Computed values

Formula, Symmetry, Case, Method, Remark, Result
Zr2Hf5N2, "C2/m, #12", "O_N center, on 1 of 8 sublattice sites", GGA-PBEsol, -, substitutional energy -1.6 eV
Al3GaP2As2, "Amm2, #38", -, GGA-PBEsol, -, CBM effective mass 0.32 m_0
Mo5Ti2 (0001) surface, "R-3m, #166", film thickness 6.4 Å, PBEsol+DMFT, -, maximum dynamically screened moment of a d shell in the paramagnetic state 0.394 μB; largest instantaneous d-shell moment m_inst 1.869 μB; quasiparticle mass enhancement factor m*/m_b 1.216
Al3Ga2InP6, "P-4m2, #115", "neutral P_Al center (site 2 of 2), 24-site supercell", HSE, -, calculated largest energy gap near the Fermi level 0.673 eV; calculated highest occupied to lowest unoccupied eigenvalue gap 0.000 eV
AlGaTe3, "Cc, #9", -, DFT-LDA, doubtful: it includes the strain energy of another functional's geometry, ΔE_f -0.3 eV per atom
Cd2Mg2STe3 (010) surface, "Cm, #8", film thickness 4.4 Å, r2SCAN+D4, -, valence band maximum below the vacuum level 6.1 eV
VCu2S4, -, "P_S center in a sheet, on 1 of 16 sublattice sites", vdW-DF-cx, -, DOS near E_F (about ±0.4 eV) 0.367 states/eV per atom
Sn2AuPd8, "P-1, #2", "In_Sn center, on 1 of 6 sublattice sites", HSE, doubtful: it includes the strain energy of another functional's geometry, substitutional energy 0.1 eV
Ir4MnCrTi6, "Amm2, #38", -, HSEsol, -, DOS near E_F (about ±0.4 eV) 0.264 states/eV per atom
Pt3Rh5, "P4/mmm, #123", -, GGA-PBEsol, -, elastic modulus C33 429.6 GPa; elastic modulus C44 166.9 GPa; polycrystalline Poisson's ratio ν (Hill average) 0.294; longitudinal sound velocity v_l (polycrystalline) 5.441 km s⁻¹; transverse elastic wave velocity in the polycrystal 2.940 km s⁻¹; Debye temperature (elastic) 404.7 K
BaOsTeO6, P312, "neutral Ba interstitial, 27-atom cell, from the pure elements", HSE, doubtful: it includes the strain energy of another functional's geometry, E_f -1.4 eV
rutile NiF2, -, "O_F center, on 1 of 16 sublattice sites", GGA-PBEsol, "doubtful: the run may have ended in a false, metastable or unconverged electronic or spin state", calculated highest occupied to lowest unoccupied eigenvalue gap 0.149 eV
6R-TaS2, R3m, "Cd substituting for Ta (site 2 of 2), 1 in 8", rVV10, -, DOS near E_F (about ±0.4 eV) 0.460 states/eV per atom
CuAu2, -, "thin (001)-oriented layer, thickness: approx. 11 Å", GGA-PBEsol, doubtful, vacuum work function 5.1 eV
VPd2Au, R3m, "(11-20) surface, 8.3 Å film", r²SCAN, -, surface energy 1.6 J/m²
Cd2MgTe3 (110) surface, "Cmc21, #36", film thickness 4.5 Å, r²SCAN, -, surface energy 0.3 J/m²
BeSb2, "C2/c, #15", -, r²SCAN, -, ΔE_f 0.0 eV per atom
PdLa4PS2, "P2/m, #10", -, HSE, -, mean atomic volume 27 Å³ per atom
ZrTe, -, sheet, HSE12s, doubtful, valence band maximum below the vacuum level 3.8 eV
Zn2PdY3, "P4/mmm, #123", -, GGA-PBEsol, -, elastic modulus C33 109.0 GPa; elastic modulus C44 41.93 GPa; polycrystalline Poisson's ratio ν (Hill average) 0.289; longitudinal sound velocity v_l (polycrystalline) 4.405 km s⁻¹; transverse elastic wave velocity in the polycrystal 2.398 km s⁻¹; Debye temperature (elastic) 286.9 K
orthorhombic YLaO3 (100) surface, "Pnma, #62", film thickness 12.1 Å, GGA-PBEsol, -, surface energy 1.0 J/m²
AlWTaTi, "F-43m, #216", -, PET-OMat-S (machine-learned potential), without LO-TO splitting, top zone-centre optical mode 312 cm⁻¹
ZnCaBa (110) surface, "P4/nmm, #129", film thickness 5.4 Å, HSE, -, calculated bandgap energy 0.0 eV
Ti5HfTe18, "P1, #1", -, rVV10, -, mean atomic volume 29 Å³ per atom
GaRhMg2, "P63/mmc, #194", "neutral Ga_Rh center, relative to the pure elements, supercell of 32 atoms", rev-vdW-DF2, doubtful: it includes the strain energy of another functional's geometry, E_f 0.8 eV
Sn2CoZr6, "P-62m, #189", "Hf_Zr center (13-fold site), on 1 of 18 sublattice sites", HSE, -, DOS near E_F (about ±0.4 eV) 0.742 states/eV per atom
Al5Ga3N7As, "Cm, #8", "Zn_Ga center (site 1 of 3), on 1 of 6 sublattice sites", HSE, doubtful: the cell isn't fully relaxed, substitutional energy 0.1 eV
AlZr2C, "R-3m, #166", -, HSEsol, -, calculated bandgap energy 0.0 eV
Ta5Cu4Ge4, I4/m, "(101) surface, 6.9 Å film", GGA-PBEsol, -, surface energy 2.4 J/m²
AuYBa2O6, "Fm-3m, #225", "neutral Y_Au center, 40-site supercell", r²SCAN, -, "avg. 1NN radial relaxation around the defect (+ outward, − inward) 0.121 Å; largest displacement magnitude among host-lattice atoms 0.409 Å"
In3P2As, "P-4m2, #115", -, DD-r2SCANH, -, calculated largest energy gap near the Fermi level 1.039 eV; calculated highest occupied to lowest unoccupied eigenvalue gap 1.039 eV
Bi2Se3 (0001) surface, "R-3c, #167", film thickness 6.5 Å, HSE, -, E_vac − E_CBM 3.8 eV